Comparing methods with experiment: density

cubic Hf3N4 (I-43d). Calculations give 13.15 g/cm³ with r2SCAN+rVV10, 12.86 g/cm³ with PBE, 13.48 g/cm³ with PBEsol, 13.02 g/cm³ with r²SCAN, 13.06 g/cm³ with r2SCANh and 13.08 g/cm³ with HSE06. Measurements give 13.06 g/cm³ (cubic (c-Hf3N4)).

ThB6 (Pm-3m). Calculations give 7.11 g/cm³ with PBE and 7.11 g/cm³ with r²SCAN. Measurements give 7.11 g/cm³ (cubic) and 6.99 g/cm³ (298 K).

high tridymite (SiO2). Calculations give 1.941 g/cm³ with PBEsol, 1.919 g/cm³ with PBE, 1.968 g/cm³ with r²SCAN and 1.973 g/cm³ with HSE06. Experiment gives 2.22 g/cm³ (β-tridymite) and 2.2 g/cm³ (high tridymite, given as specific gravity).

CsYZnTe3 (Cmcm). Calculations give 5.51 g/cm³ with HSE06+D3, 4.99 g/cm³ with HSE06, 5.21 g/cm³ with r2SCAN+rVV10, 4.927 g/cm³ with PBE and 5.02 g/cm³ with r²SCAN. In the lab it is 5.229 g/cm³ (orthorhombic, 153 K, X-ray density).

PuH3 (P63/mmc). Calculations give 10.73 g/cm³ with PBEsol. In the lab it is 9.61 g/cm³ (PuH3 type, hexagonal, X-ray).

Sc(NO3)2(OH)·3H2O (P-1). Calculations give 2.11 g/cm³ with r2SCAN+rVV10. Measurements give 1.889 g/cm³ (triclinic).

fcc Sr. Calculations give 2.807 g/cm³ with PBEsol, 2.561 g/cm³ with r²SCAN, 2.659 g/cm³ with PBE, 2.59 g/cm³ with r2SCAN+rVV10 and 2.81 g/cm³ with vdW-DF3-opt2. Measurements give 2.6 g/cm³ (α (fcc)), 2.64 g/cm³ (fcc, 293.15 K) and 2.62 g/cm³ (298 K).

LiGe (I41/a). Calculations give 3.91 g/cm³ with r2SCAN+rVV10, 3.87 g/cm³ with r²SCAN, 3.93 g/cm³ with PBEsol, 3.752 g/cm³ with PBE and 3.87 g/cm³ with HSE06. Measurements give 3.75 g/cm³.